Calculated properties

IrRh3Th2Si4 [P-4m2] was studied in r2SCAN meta-GGA, where its formation energy equals -1.14 eV per atom.

ScNa3Br6 [P-31c] was studied in r²SCAN+rVV10, where its formation energy equals -1.85 eV per atom.

ZnCoY2 [P4/mmm] was studied in r2SCAN meta-GGA, where its formation energy equals -0.26 eV per atom.

Li2Mg3GeSi [R3m] was studied in r2SCAN meta-GGA, where its formation energy equals -0.30 eV per atom.

RaHg5 [P6/mmm] was studied in r2SCAN meta-GGA, where its formation energy equals -0.34 eV per atom.

Zn2PuLaAs2O2 [P4mm] was studied in r2SCAN meta-GGA, where its formation energy equals -1.95 eV per atom.

Within r²SCAN+U, CuMn3P4O16 [Pm] is found to have a formation energy of -2.16 eV per atom.

C18H18Br2N2O2 [P-1] was studied in r²SCAN+rVV10, where its formation energy equals -0.15 eV per atom.

Sc5Se4 [I4/m] was studied in r2SCAN meta-GGA, where its formation energy equals -1.51 eV per atom.

CuKI2Br6 [P-1] was studied in r²SCAN+rVV10, where its formation energy equals -0.49 eV per atom.

Na5RbI6 [C2/m] was studied in r²SCAN+rVV10, where its formation energy equals -1.49 eV per atom.

Within r2SCAN meta-GGA, Eu3SbO7 [Cmcm] is found to have a formation energy of -2.77 eV per atom.